crystal	case	theory	remark	solute binding energy relative to a substitutional site in bulk Mo, negative if bound [eV]
Sn at a Σ = 11 (113)[1-10] symmetric tilt GB in body-centred cubic Mo	on the most open Mo site of the GB, 1 solute/0.99 nm²	DFT-r2SCAN	this method missed its lab check	-1.29
Au at the coincidence interface of Mo(001) with TiN(001)	substituting for Mo 1.2 Å from the interface plane, one solute atom per 0.79 nm², matched at 8:9 surface cells, rotated by 45°, TiN strained by -0.7% and -0.7%	DFT-r2SCAN	not checked against measurements; an idealized interface, with no sites tried inside the TiN	-1.12
Si impurity at the coincidence-matched Mo(110)/bilayer-graphene heterointerface	most compressed Mo lattice site, one substitutional solute per 1.12 nm² of interface, 16:22 surface-cell coincidence, 6.2° rotation between lattices, graphene strain -0.1% / -2.6%	r2SCAN+rVV10	not checked against measurements; an idealized interface, with no sites tried inside the graphene	-0.14